Simulation summary

Calculations on Cl on O's site in amorphous In-Zn oxide (In:Zn = 2:1) (mean over sites, Fermi level at the conduction band minimum, against ½Cl2 and ½O2) with r2SCAN (remark: a learned potential made the glass; not checked against measurements; some sites trap no further electrons) yield a defect formation energy E^f[X^q] for q = +1 of 0.75 eV.
With PBE0-D3(BJ)//ωB97X-D3(BJ), we obtain for the dissociation of an isolated WOCl2 molecule into WCl2 and O⁻ upon capture of a free electron (remark: not checked against measurements; a ground state's spin is unsure) a thermodynamic threshold energy at 0 K of 6.12 eV.
Calculations on the gas-phase reaction TaEt5 → TaEt4 + Et with a collision-limit estimate on ωB97M-V//PBE0-D3(BJ) (remark: not checked against measurements) yield a log10 of an upper bound on the high-pressure rate constant in s⁻¹ at 200 °C of -2.5, a log10 of an upper bound on the high-pressure rate constant in s⁻¹ at 300 °C of 1.5 and a log10 of an upper bound on the high-pressure rate constant in s⁻¹ at 400 °C of 4.4.
With harmonic transition-state theory on RPBE//rev-vdW-DF2, we obtain for the dissociation of adsorbed MoO(OH) into adsorbed MoO2 and H on Mo(110) a lg(k_fwd/s⁻¹) at 200 °C of 7.6, a lg(k_fwd/s⁻¹) at 300 °C of 8.5, a lg(k_fwd/s⁻¹) at 400 °C of 9.2 and a log10 of the reverse rate constant in s⁻¹ at 300 °C, per site at unit coverages of 1.2.
With HSE06-D3(BJ)//r2SCAN+rVV10, we obtain for the reaction O-[C5H13O2Si]* + Hf(OtBu)4 → O-Hf(OtBu)3* + [C5H13O2Si]OtBu* (Hf(OtBu)4 = tetrakis(tert-butoxo)hafnium) at a full inhibitor layer of trimethoxy(propyl)silane (bound by Si(nPr)(OMe)3 + H* → SiC5H13O2* + CH4O; 2.5 per nm²), less one molecule per cell, on amorphous HfO2 with 6.7 OH/nm² (lateral cell area: 1.19 nm²) (remark: not checked against measurements; an unconfirmed saddle; crowded by its periodic images; one patch of a glass that a learned potential made) a ΔE‡ (from the adsorbed state) of 2.01 eV.
With HISS + one-dimensional multiphonon theory with HSE06 coupling, we obtain for interstitial W in 4H-SiC in P63mc (net spin 0 μB at charge +2 and 1 μB at charge +1) (remark: depends on where the coupling is taken; such values missed their lab check badly, and real capture can be far faster) a direct multiphonon hole capture cross-section at 300 K, charge state +1 of 1.2e-23 cm².
Calculations on an O vacancy near the interface of amorphous Al2O3 on amorphous In3GaZn2O8 (3.9 Å into the amorphous In3GaZn2O8 from interface 1, at a site bonded to 1 Ga + 2 In + 1 Zn) with TASK (remark: one site in one model; one charge is only metastable; the defect moves or rebonds away from this site; not converged with the cell's size; a charge may be bound only by the small cell; a lower structure may be missing; the same calculation in HSE06 missed its lab check) yield a (+2/+1) charge transition level above the VBM of amorphous In3GaZn2O8 of 3.33 eV.
Calculations on tricarbonyl(trimethylenemethane)ruthenium adsorbed on a full inhibitor layer of hexanethiol (bound by HexSH → C6H13S* + ½ H2; 5.6 per nm²), less one molecule per cell, on bare TiN(100) (1.78 nm² cell, gas at 10 Pa) with transition-state theory on r2SCAN+rVV10 (remark: not checked against measurements; its electronic state is in doubt; with estimated vibrations) yield a log10 θ_mol,eq (fractional, non-reactive) at 250 °C of -9.0.
Calculations on a surface Zn atom (bonded to 3 O, and to O of the adsorbate; 1.6 Å below the adsorbate-free surface's top heavy atom) beside intact adsorbed EtOH on bare, unpassivated amorphous InGaZnO4 (adsorbed at a surface density of 0.86 × 10¹⁴ per cm²) with r2SCAN ΔSCF on r2SCAN+rVV10 geometries (remark: its lab check passed, but had no case like this; one small patch, and a learned potential made the glass; its calibration, in a metal, may not carry over) yield a BE(Zn 2p3/2) relative to E_vac of the surface prior to adsorption (single-line experimental calibration) of 1027.49 eV.
With r2SCAN+rVV10, we obtain for tetragonal (P4mm) PbZr0.5Ti0.5O3(001) sandwiched between MoO2-terminated SrMoO3(001) electrodes under short-circuit conditions (17 cation planes thick, ending in PbO, ordered alloy, cubic perovskite SrMoO3 strained to fit the film, abrupt single-domain model, planes counted from the interface that the polarization points away from) (remark: not checked against measurements) an average atoms-in-molecules (AIM) charge per cation in cation layer 1 of 1.43 e, an average atoms-in-molecules (AIM) charge per cation in cation layer 2 of 2.46 e, an average atoms-in-molecules (AIM) charge per cation in cation layer 3 of 1.40 e, an average atoms-in-molecules (AIM) charge per cation in cation layer 4 of 2.46 e, an average atoms-in-molecules (AIM) charge per cation in cation layer 5 of 1.40 e and an average atoms-in-molecules (AIM) charge per cation in cation layer 6 of 2.46 e.
With RPBE//rev-vdW-DF2, we obtain for an adlayer of iPr-dad on Al/Ni-terminated NiAl(110) (1.64 nm² cell, iPr-dad: 1,4-diisopropyl-1,4-diazabutadiene) (remark: not checked against measurements) a ΔE_ads per adsorbate (mean, 0.6 nm^-2, negative = exothermic) of 0.02 eV, a ΔE_ads per adsorbate (mean, 1.2 nm^-2, negative = exothermic) of 0.11 eV, a ΔE_ads per adsorbate (mean, 1.8 nm^-2, negative = exothermic) of 0.54 eV and a ΔE_ads per adsorbate (mean, 2.4 nm^-2, negative = exothermic) of 1.71 eV.
With harmonic transition-state theory on RPBE//rev-vdW-DF2, we obtain for AlCl3* + CuCl* → AlCl4* + Cu* on θ-CuAl2(001) (Al termination) (remark: the surface itself rearranges) a log10 of the forward rate constant in s⁻¹ at 200 °C, per site at unit coverages of 4.0, a log10 of the forward rate constant in s⁻¹ at 300 °C, per site at unit coverages of 5.5, a log10 of the forward rate constant in s⁻¹ at 400 °C, per site at unit coverages of 6.5 and a log10 of the reverse rate constant in s⁻¹ at 300 °C, per site at unit coverages of 8.5.